A lanthanum–oxygen defect pair (La_Al–Oᵢ) in alpha-Al₂O₃ [R3̄c, no. 167] (charge -1, spin 1/2, about C1 symmetry, nucleus: La with 10 O at 2.16 to 2.97 Å, part of the defect, 2.44 Å from the atom with the most spin) was studied in DD-PBE0 on HSE06 geometries (remark: this charge is never the stable one), where its integrated spin magnetization in the atom's Voronoi volume equals 0.003 electrons.

Within r2SCAN on HSE06 geometries, a fluorine–lanthanum defect pair (F_O–La_Zr) in ordered Hf₀.₅Zr₀.₅O₂ [Pc, no. 7] (polar orthorhombic phase, Hf and Zr in alternate (001) planes, charge -1, spin 1/2, on the O site with 1 Hf and 2 Zr at a mean 2.11 Å, about C1 symmetry, nucleus: Zr with 6 O at 2.11 to 2.42 Å and 1 F at 2.17 Å, with the most spin) (remark: this charge is never the stable one) is found to have an integrated spin magnetization in the atom's Voronoi volume of 0.430 electrons.

Zr on La's site next to interstitial O in hexagonal La2O3 [P-3m1] (charge 0, spin 1/2, about Cs symmetry, nucleus: La with 7 O at 2.37 to 2.71 Å, 2.55 Å from the atom with the most spin, mean of 2 alike) was studied in hybrid DFT (HSE06) (remark: this charge is never the stable one), where its integrated spin magnetization in the atom's Voronoi volume equals -0.002 electrons and its d contribution to the site's PAW-sphere spin magnetisation equals -0.001 electrons.

A tantalum–zirconium defect pair (Ta_Hf–Zr_Hf) in monoclinic HfO₂ [P2₁/c, no. 14] (charge -1, spin 1, about C1 symmetry, nucleus: Zr with 7 O at 2.06 to 2.29 Å, part of the defect, 3.33 Å from the atom with the most spin) was studied in hybrid DFT (HSE06), where its integrated spin magnetization in the atom's Voronoi volume equals 0.062 electrons, its s-projected spin magnetization within the atom's PAW sphere equals 0.004 electrons and its d contribution to the site's PAW-sphere spin magnetisation equals 0.045 electrons.

A sulfur–titanium defect pair (S_C–Ti_Si) in 4H-SiC [P6₃mc, no. 186] (4H polytype, charge 0, spin 1, on the quasi-cubic site of C and the quasi-cubic site of Si, about C3v symmetry, nucleus: Ti with 4 C at 2.05 to 2.50 Å and 1 S at 2.31 Å, part of the defect and with the most spin) was studied in r2SCAN on HSE06 geometries, where its integrated spin magnetization in the atom's Voronoi volume equals 1.146 electrons.

Within PBEsol on HSE06 geometries, nickel substituting for zirconium in monoclinic ZrO₂ [P2₁/c, no. 14] (charge 0, spin 1, about C1 symmetry, nucleus: Ni with 6 O at 1.86 to 2.18 Å, part of the defect and with the most spin) (remark: a lower, rearranged state exists; not a gapped ground state in this method) is found to have an integrated spin magnetization in the atom's Voronoi volume of 0.914 electrons.

Silver substituting for aluminum in AlN (charge -1, spin 1/2, about C3v symmetry, nucleus: Ag with 4 N at 2.14 to 2.18 Å, part of the defect, 2.14 Å from the atom with the most spin) was studied in DD-PBE0 on HSE06 geometries, where its integrated spin magnetization in the atom's Voronoi volume equals 0.316 electrons.

Ga on Si's site next to interstitial Co in diamond cubic Si [Fd-3m] (charge 0, spin 1, about C3v symmetry, nucleus: Ga with 4 Si at 2.35 to 2.45 Å and 1 Co at 2.43 Å, part of the defect, 2.43 Å from the atom with the most spin) was studied in hybrid DFT (HSE06), where its integrated spin magnetization in the atom's Voronoi volume equals 0.047 electrons, its s-projected spin magnetization within the atom's PAW sphere equals 0.001 electrons, its spin-up minus spin-down p occupation in the atom's PAW sphere equals 0.043 electrons and its d contribution to the site's PAW-sphere spin magnetisation equals -0.005 electrons.

Iridium substituting for tin in tetragonal rutile SnO₂ (charge +1, spin 1, about D2h symmetry, nucleus: Sn with 6 O at 2.05 to 2.15 Å, 3.73 Å from the atom with the most spin, mean of 4 alike) was studied in DD-PBE0 on HSE06 geometries, where its integrated spin magnetization in the atom's Voronoi volume equals 0.002 electrons.

Within DD-PBE0 on HSE06 geometries, tantalum substituting for gallium in GaAs (charge +1, spin 1/2, about D2d symmetry, nucleus: Ga with 4 As at 2.45 to 2.50 Å, 4.04 Å from the atom with the most spin, mean of 4 alike) is found to have an integrated spin magnetization in the atom's Voronoi volume of -0.001 electrons.

Within hybrid DFT (HSE06), a carbon–potassium defect pair (C_O–Kᵢ) in alpha-quartz SiO₂ [P3₂21, no. 154] (charge +1, spin 1, about C1 symmetry, nucleus: Si with 3 O at 1.61 to 1.63 Å and 1 C at 1.82 Å, 1.82 Å from the atom with the most spin) is found to have an integrated spin magnetization in the atom's Voronoi volume of 0.037 electrons, a s-projected spin magnetization within the atom's PAW sphere of -0.007 electrons, a spin-up minus spin-down p occupation in the atom's PAW sphere of -0.006 electrons and a d contribution to the site's PAW-sphere spin magnetisation of 0.016 electrons.

A boron–hafnium defect pair (B_Si–Hf_Si) in beta-Si₃N₄ [P6₃/m, no. 176] (charge 0, spin 1/2, about Cs symmetry, nucleus: Hf with 5 N at 1.97 to 2.62 Å, part of the defect, 2.04 Å from the atom with the most spin) was studied in hybrid DFT (HSE06), where its integrated spin magnetization in the atom's Voronoi volume equals -0.009 electrons, its s-projected spin magnetization within the atom's PAW sphere equals -0.001 electrons, its spin-up minus spin-down p occupation in the atom's PAW sphere equals 0.002 electrons and its d contribution to the site's PAW-sphere spin magnetisation equals -0.014 electrons.

Cr on Si's site in Si2N2O [Cmc21] (charge -2, spin 2, about C1 symmetry, nucleus: Si with 1 O at 1.65 Å and 3 N at 1.65 to 1.76 Å, 3.03 Å from the atom with the most spin) was studied in DD-PBE0 on HSE06 geometries, where its integrated spin magnetization in the atom's Voronoi volume equals 0.012 electrons.